DFT results

At the LDA level, a Na substitutional on Y in tetragonal YC2 (1 in 8) (remark: doubtful: it includes the strain energy of another functional's geometry) shows a ΔE_sub of 3.23 eV.
At the LDA level, an O substitutional on S in rhombohedral BiRhS2 (space group R-3m, #166) (1 in 14) (remark: doubtful: it includes the strain energy of another functional's geometry) shows a ΔE_sub of -0.34 eV.
At the rev-vdW-DF2 level, a Zr substitutional on Al (6-fold site) in δ-Ni2Al3 (1 in 18) (remark: doubtful: it includes the strain energy of another functional's geometry) shows a ΔE_sub of 1.28 eV.
At the PBEsol level, Cd substituting for Ag (4-fold site) in Ba2Ag3GaSn4 (space group P-4m2) (1 in 12) shows a ΔE_sub of -0.14 eV.